First-principles data

Q: What does DFT (r2SCAN) give for Y₃Al₂Sn₂ (space group Immm, #71)?
A: The ε2^inter(3 eV) is 13 and the ε2^inter(5 eV) is 9.0.

Q: What does DFT (r2SCAN) give for Mg₅InGa (space group P4/mmm, #123)?
A: The ε2^inter(0.5 eV) is 98, the ε2^inter(0.75 eV) is 51, the ε2^inter(1 eV) is 25, the ε2^inter(1.25 eV) is 27, the ε2^inter(1.5 eV) is 37 and the ε2^inter(2 eV) is 21.

Task: estimate the DFT (r2SCAN) result for SrIn2Ga (space group Amm2).
Answer: ε2^inter(3 eV) 13 and ε2^inter(5 eV) 3.4

Q: What does DFT (r2SCAN) give for ordered Zr₀.₅Ti₂.₅N₂ (space group C2/m, #12)?
A: The ε2^inter(0.5 eV) is 53, the ε2^inter(0.75 eV) is 40, the ε2^inter(1 eV) is 35, the ε2^inter(1.25 eV) is 34, the ε2^inter(1.5 eV) is 27 and the ε2^inter(2 eV) is 18.